Calculated properties

1. tetragonal GaAgMg2Ba [I4mm], (100) face, d_slab = 9.3 Å: hybrid DFT (HSE06) density of states within about 0.2 eV of the Fermi level 0.610 states/eV per atom
2. tetragonal ordered PtSe0.5S0.5 [P4/mmm]: DFT (LDA) (remark: doubtful: it includes the strain energy of another functional's geometry) energy of mixing from PtS and PtSe in the Fm-3m structure 36.56 meV/atom
3. orthorhombic GaNi2ZrHfSb [Fdd2]: MS1 (remark: doubtful: it includes the strain energy of another functional's geometry) formation energy -0.8 eV/atom
4. tetragonal GaZn3Pt4Sr2 [P-4m2], neutral Pt vacancy (site 1 of 3), 30-site supercell: DFT-PBEsol density of states within about 0.4 eV of the Fermi level 0.365 states/eV per atom
5. orthorhombic Co5Fe2Si [Pbam], neutral Si antisite on the Fe site, 32-site supercell: DFT-PBEsol density of states within about 0.4 eV of the Fermi level 0.828 states/eV per atom, spin polarisation near the Fermi level -8.55 %, net spin moment of the cell 37.94 μB, largest spin moment on one atom 2.616 μB
6. rhombohedral Al2Mo2Ti3C3 [R3m], neutral Al vacancy (next to 6 Al and 6 Ti), 40-atom host supercell, chemical potentials taken from the elemental phases: SevenNet-0 (machine-learned potential) formation energy 2.3 eV
7. monoclinic Cu3SbTe2Se2 [C2]: PET-OMAD-S (machine-learned potential) volume 25 Å³/atom
8. orthorhombic Rh4RuV3 [Amm2], neutral vanadium vacancy (site 1 of 3), 32-site supercell: r2SCAN+rVV10 density of states within about 0.4 eV of the Fermi level 0.829 states/eV per atom, spin polarisation near the Fermi level 10.96 %, net spin moment of the cell 8.351 μB, largest spin moment on one atom 1.254 μB
9. triclinic Zn3Au9La [P-1], neutral interstitial Au, 26-atom host supercell, chemical potentials taken from the elemental phases: DFT-PBEsol formation energy 1.7 eV
10. trigonal Sn2Ir2Zn [P-3m1], (10-10) face, d_slab = 11.3 Å: hybrid DFT (HSE06) calculated band gap 0.0 eV
11. orthorhombic ZnK2O2 [Ibam], neutral Kr at an interstitial site, 30-atom host supercell, chemical potentials taken from the elemental phases: DFT-PBEsol formation energy 2.8 eV
12. MgCd3SeTe3 [Amm2], Sb substituting for Se, 1 in 4: DFT (LDA) (remark: doubtful: it includes the strain energy of another functional's geometry) substitution energy 1.9 eV
13. tetragonal AlAgYLa [P4mm]: v2-sregTM density of states within about 0.2 eV of the Fermi level 0.728 states/eV per atom, mean Fermi velocity 3.086 10⁵ m/s
14. Ti3Se4 [P63/m], Hf substituting for Ti, 1 in 12: DFT (r2SCAN) substitution energy 0.0 eV
15. TiNbCo6 [Fm-3m], neutral H interstitial, 32-atom cell, from the pure elements: DFT-PBEsol (remark: doubtful: the cells may be in different spin or electronic states, so their differences needn't come from the stated change) formation energy -0.6 eV
16. SnS2 [R-3m], Y substituting for Sn (site 1 of 2), 1 in 12: rVV10 (remark: doubtful) net spin moment of the cell 0.480 μB, largest spin moment on one atom 0.055 μB